Measurements on HgS (cinnabar, P3121) find a longitudinal speed of sound of 2.4 km/s and a transverse speed of sound of 1.27 km/s. Measurements on HgS (phase not stated) find a Debye temperature of 152 K (calorimetric, extrapolated to 0 K). metacinnabar (HgS) was studied in DFT-r2SCAN, where its longitudinal sound velocity vl (polycrystalline) equals 3.247 km s⁻¹, its isotropic aggregate VS equals 1.409 km s⁻¹ and its elastic Debye temperature θD equals 159.6 K.
When NaF (Fm-3m) is measured, the longitudinal speed of sound is 5.67 km/s (298 K), the transverse speed of sound is 3.33 km/s (cubic, single crystal, 298 K) and the Debye temperature is 492 K (NaCl structure, from elastic constants, near 0 K). rock-salt NaF (Fm-3m) was studied in PET-MAD-S 1.6 (machine-learned potential), where its longitudinal sound velocity vl (polycrystalline) equals 5.875 km s⁻¹, its isotropic aggregate VS equals 3.449 km s⁻¹ and its elastic Debye temperature θD equals 495.1 K.